{"formula": "ScInN2", "sg": "P4/mmm", "xc": "DFT-HSE06", "calculated energy band gap [eV]": 1.46}
{"formula": "Sn₂GeCdO₄", "case": "nanosheet, on the lattice of Sn2GeZnO4", "xc": "DFT-r2SCAN", "remark": "doubtful", "CBM depth below vacuum [eV]": 3.08}